Simulation summary

| Compound | Symmetry | System | Theory | Result |
|---|---|---|---|---|
| CdHgS2 | P-4m2 | +1% uniaxial deformation along [110] | MACE-MPA-0 (machine-learned potential) | softest optical mode frequency at q = 0 (negative if unstable) 33.71 1/cm |
| ZrTiSe4 | - | 2D form, ε_biax = +0.5% in plane | DFT (PBE) | E_vac − EF 5.30 eV |